Simulation summary

With r2SCAN, we obtain for an Ag_Zr center in monoclinic zirconium dioxide in #14 (total spin moment of 1 μB in the 0 charge state and 0 μB in the -1 charge state) (remark: one charge is never the lowest (negative U); the same atoms are lower as another defect; such energies were too low in their lab check) an Eem^vert (e⁻ capture, initial q = 0) of 2.48 eV.
With r2SCAN, we obtain for Nb on Al's site in α-Al2O3 in R-3c (net spin 0 μB at charge +2 and 1 μB at charge +1) (remark: such energies were too low in their lab check) an Eem^vert (e⁻ capture, initial q = +2) of 3.03 eV, a vertical electron photoionization energy of the defect in charge state +1 of 5.38 eV, a vertical emission energy for radiative capture of a hole by the defect in charge state +1 of 1.77 eV and a vertical photoionization energy for hole emission from charge state +2 of 4.12 eV.
Calculations on a Be_Al center in ordered In0.5Al0.5P in #115 with HSE06 yield a Be–P nearest-neighbour bond length for charge 0 of 2.23 angstrom, an off-centre displacement of the Be atom at charge 0 of 0.01 angstrom, a Be–P nearest-neighbour bond length for charge -1 of 2.24 angstrom and an off-centre displacement of the Be atom at charge -1 of 0.01 angstrom.
With PBEsol on HSE06 geometries, we obtain for the (V_O + Sr_La) complex in hexagonal lanthana (charge 0, spin 1/2, on the O site with 6 La at a mean 2.73 Å, about Cs symmetry, nucleus: La with 7 O at 2.35 to 2.73 Å, 3.82 Å from the atom with the most spin, mean of 2 alike) (remark: the isotropic part lacks core polarization) an isotropic HFCC for lanthanum-139 of 13.8 MHz and an anisotropic ¹³⁹La hyperfine coupling constant b (A∥ = a + 2b) of 0.17 MHz.
With RPBE-D3//r2SCAN+rVV10, we obtain for SF6 adsorbed on hydroxylated bixbyite Y2O3(111), with 3.1 bridging OH per nm² (coverage 0.52 per nm², intact) (remark: not checked against measurements; at best metastable, as a reacted form is lower in r2SCAN+rVV10) an adsorption energy, negative when adsorption is favourable of -0.27 eV.
With RPBE, we obtain for a H monomer on Nb(110) (remark: the same calculation in r2SCAN+rVV10 missed its lab check on barriers) a lowest hopping diffusion barrier of 0.252 eV.
With r2SCAN with semicore states, we obtain for an O atom (bonded to 3 In at 2.09 to 2.19 Å) in amorphous In2O3 (defect-free, quenched sample 5) (remark: such values missed their lab check; a learned potential made the glass) a ¹⁷O quadrupole coupling constant (C_Q) of 4.65 MHz.
Calculations on O_i near the a-ZrO2/a-Al2O3 interface (d = 0.2 Å from interface 2 (a-Al2O3 side), Al_1O_1Zr_2 neighbour shell at q = 0, Al_2Zr_1 at q = -2) with HISS (remark: one site in one model; a metastable level in HSE06; the same calculation in HSE06 missed its lab check) yield a 0/-1 CTL referenced to the VBM of amorphous ZrO2 of 3.01 eV.
Calculations on the cleavage reaction N2H4(a) → 2 NH2(a) on the PF3-covered Ir(111) facet (2.9 PF3 per square nanometre) (lateral cell area: 1.03 nm²) with harmonic transition-state theory on optB88-vdW//rev-vdW-DF2 (remark: the same calculation in rev-vdW-DF2 missed its lab check on clean surfaces' barriers; the barrier may be too low, as DFT didn't follow the whole path) yield a log10(k1/s⁻¹), forward step, T = 200 °C of 10.7, a log10(k1/s⁻¹), forward step, T = 300 °C of 11.1, a log10(k1/s⁻¹), forward step, T = 400 °C of 11.4 and a log10 of the reverse rate coefficient in s⁻¹ per surface site at 300 °C, for unit coverages of the reacting species of 2.2.
Calculations on an O vacancy with added H near the interface of amorphous HfO2 on amorphous SiO2 (1.5 Å into the amorphous SiO2 from interface 1) with r2SCAN (remark: one site in one model; a metastable level in HSE06; the same calculation in HSE06 missed its lab check) yield a +1/0 CTL referenced to the VBM of amorphous HfO2 of 3.94 eV.
With rev-vdW-DF2 with HSE06 band edges, we obtain for Ta on Ge's site in diamond-cubic Ge in Fd-3m (with the pure elements as reservoirs) (remark: an unsure finite-size correction; not checked against measurements) a stable charge state q at midgap EF of 0.00 e.
With r2SCAN-D4/SMD//B3LYP-D4, we obtain for the aqueous-phase H3PO4 attack that cleaves the Al–O bond of the Al-silicate model cluster Al(OH)2(H2O)-OSi(OH)3 (3 additional explicit H₂O, etchant at 1 mol L⁻¹, path starting with binding of the new group at the metal center) (remark: this method missed its lab check; the metal has fewer neighbors than in many solids, so may react far more easily than its film; the metal may hold too few waters; ωB97M-V's barriers on metals are below measured ones; forms with a further bridge, which can be much lower, were left out) a ΔG‡ at 25 °C (maximum rise in G from the reactants or any prior minimum) of 44.3 kJ/mol and a log10 of the reaction rate per bond in 1/s from the Eyring equation at 25 °C with 1 M etchant of 5.0.
With rev-vdW-DF2, we obtain for SiH3Cl adsorbed on Si-terminated PtSi(011) (axes b < a < c) precovered with 3.8 CH2CHCH2 per nm² (lateral cell area: 1.58 nm²) (remark: this method missed its lab check on clean surfaces) a surface binding energy of the adsorbate, Eb (negative if bound) of -0.35 eV and a weakening of adsorption relative to the clean surface (positive if weaker) of -0.03 eV.
Calculations on the gas-phase activation of HF by Rh(Me-amd)(CO)2 to give the oxidative addition product RhH(Me-amd)F(CO)2 (Me-amd: N,N'-dimethylacetamidinate) with PW6B95-D3(BJ)//ωB97X-D3(BJ) (remark: the same calculation in ωB97M-V missed its lab check on transition metals' reaction enthalpies; a species has a lower, rearranged form) yield an enthalpy of reaction at 298 K of 63.5 kJ/mol.
Calculations on NH3* decomposition to NH2* and H* on the (10-15) face of ruthenium carrying 1.8 acetylacetonate groups per square nanometer (1.69 nm² cell, acac: acetylacetonate) with r2SCAN+rVV10//rev-vdW-DF2 (remark: the same calculation in rev-vdW-DF2 missed its lab check on clean surfaces' barriers; any barrier to entering the layer is left out) yield an ETS − E(gas-phase reactant) of -0.65 eV.
Calculations on the band of the C-C stretch of CH bonded to two C and Hf (mixed with the bend of CH bonded to two C and Hf; the 2nd highest in wavenumber of 3 such; 5 modes per cell) at the reacting site after the step Si-H* + Hf(MeCp)2Me(OMe) → Si-Hf(MeCp)2(OMe)* + CH4 on Si(100)-(2×1), with one H on each dimer atom (1.2 nm² cell) with rev-vdW-DF2 (remark: the product may have lower forms) yield an intensity-weighted band centre (harmonic) of 1376 cm-1.
Calculations on a C atom (bonded to 2 F and C, and to O of the surface) of intact adsorbed hexafluorobutadiene on bare monoclinic HfO2(001) (coverage 0.95 per nm²) with r2SCAN ΔSCF on r2SCAN+rVV10 geometries (remark: its lab check passed, but had no case like this; the surface is metastable, as it has a lower form; at best metastable, as a reacted form is lower; a bond of the surface opens; less sure, as electrons probably drifted into a level that the hole pulls down) yield an EB(C 1s) (adsorbate-free surface E_vac = 0, calibrated to one experimental line) of 296.69 eV.
Calculations on interstitial hydrogen in amorphous indium–gallium–tin–zinc oxide, In:Ga:Sn:Zn = 2:1:1:2 (number of atoms: 145, sample index: 4, Fermi level: CBM, reference: ½H2) with r2SCAN (remark: a learned potential made the glass; not checked against measurements) yield a min. E_f over sites (charge state +1) of -1.47 eV and a formation energy of the charge -1 defect at its most stable site, with only hydrides counted in the -1 state of 1.26 eV.
With PBE0-D4//rev-vdW-DF2, we obtain for the sublimation 1/4 Cu4(C6H14PSe2)4(s) → CuC6H14PSe2(g) (C6H14PSe2 has SMILES CC(C)P(=[Se])([Se-])C(C)C) (molecular crystal, space group P21/c, Z = 4 in the primitive cell) (remark: the same calculation in rev-vdW-DF2 missed its lab check on differences between like compounds) a vibrationless sublimation energy Δ_subE at 0 K of 218.5 kJ/mol and a Δ_subH at 298 K (approximated by static Δ_subE − 2RT) of 213.5 kJ/mol.
Calculations on the band of the O-H stretch of hydrogen-bonded OH bonded to Si (the 3rd highest in wavenumber of 3 such; one mode per cell) at the reacting site before the step O-H* + (O)2Hf(NEtMe)2* → (O)3Hf(NEtMe)* + HNEtMe (earlier: Hf(NEtMe)4 binds at O-H and loses NEtMe as HNEtMe, then the grafted group loses NEtMe as HNEtMe to another O-H) on amorphous SiO2 with a surface OH density of 4.1 nm⁻² (A_cell = 1.5 nm²) with PBEsol (remark: not checked against measurements; one small patch, and a learned potential made the glass) yield a per-cell infrared absorption intensity for light polarized normal to the surface of 0.1 km/mol.
With r2SCAN+rVV10, we obtain for the band of the N-H stretch of hydrogen-bonded NH bonded to C and Si (one mode per cell) at the reacting site before the step O-H* + O-SiH2(NHtBu)* → (O)2SiH2* + tBuNH2 (earlier: SiH2(NHtBu)2 binds at O-H and loses NHtBu as tBuNH2) on amorphous InGaZnO4 with a surface OH density of 6.9 nm⁻² (A_cell = 1.2 nm²) (remark: not checked against measurements; one small patch, and a learned potential made the glass) a per-cell infrared absorption intensity for light polarized normal to the surface of 82 km/mol.
Calculations on an Al_As center in cubic aluminum arsenide (total spin moment of 3 μB in the +1 charge state and 2 μB in the 0 charge state) with r2SCAN + one-dimensional multiphonon theory with HSE06 coupling (remark: from an extrapolated curve; such values missed their lab check badly, and real capture can be far faster) yield a direct nonradiative multiphonon hole capture cross section at room temperature, initial charge state 0 of 9.7e-16 cm².
With harmonic transition-state theory on rev-vdW-DF2, we obtain for SiCl4* → SiCl3* + Cl* on Si-terminated CoSi2(111) with 3.4 Cp nm⁻² preadsorbed (lateral cell area: 1.49 nm²) (remark: this method missed its lab check on clean surfaces' barriers; the barrier may be too high, as the path starts above the reactants' lowest state; the surface itself rearranges; the layer rearranges into a higher form than its reference, and a lower one may exist; the search may have missed a lower arrangement of the layer; the barrier may be too low, as DFT didn't follow the whole path; may be too fast, as any rise to the separated fragments isn't counted) a log10(k1/s⁻¹), forward step, T = 200 °C of -3.7, a log10(k1/s⁻¹), forward step, T = 300 °C of -0.7, a log10(k1/s⁻¹), forward step, T = 400 °C of 1.4 and a log10 of the reactive sticking coefficient at 300 °C, neglecting site blocking by the layer of -13.1.
With PW6B95-D3(BJ)//ωB97X-D3(BJ), we obtain for the gas-phase conversion of Sn(CH3)(OH)3 to Sn(OH)4 via protonolysis by H2O with release of CH4 (remark: the same calculation in ωB97M-V missed its lab check on activation energies) a ΔH‡(298 K) relative to separated reactants on the singlet surface of 128.5 kJ/mol.